Calculated properties

GaSe in P-6m2, Na substituting for Ga (site 1 of 2), 1 in 16; rVV10; substitution energy E_sub 0.52 eV
La3RhNi2Sn3, (10-10) film, about 13 Å thick (on the ordered crystal's own axes), with Y for the outermost La; HSE06 hybrid DFT; D(E) averaged from about 0.2 eV below to about 0.2 eV above EF 0.376 states/eV per atom
V2W6Sn in Immm; GGA-PBEsol; D(E) averaged from about 0.4 eV below to about 0.4 eV above EF 0.712 states/eV per atom; ΔH_mix relative to V8Sn (I4/mmm) and W8Sn (I4/mmm) 18.93 meV/atom
ZrW2MoS8 (zirconium tungsten molybdenum sulfide) in Cm, no. 8, neutral lithium interstitial (Li_i), 24-atom cell; OFR2 (remark: doubtful: the cells may differ in a second way, such as a distortion that only some of them made, so their differences needn't come from the stated change); D(E) averaged from about 0.4 eV below to about 0.4 eV above EF 0.229 states/eV per atom